| Formula | System | Theory | Remark | Adsorption energy (negative if bound) [eV] |
|---|---|---|---|---|
| Si₂Cl₆/r-TiO₂(110) (clean) | intact molecule, surface coverage 0.87 nm^-2 | RPBE-D3//r²SCAN+rVV10 | not checked against measurements; depends on the slab's thickness; at best metastable, as a reacted form is lower in r2SCAN+rVV10 | -0.66 |
| HF adsorbed on chlorinated monoclinic HfO2(-111), with 2.3 terminal Cl and 6.9 bridging Cl per nm² | coverage 0.76 per nm², intact | RPA@PBEsol//r²SCAN+rVV10 | not checked against measurements; at best metastable, as a reacted form is lower in r2SCAN+rVV10 | -0.25 |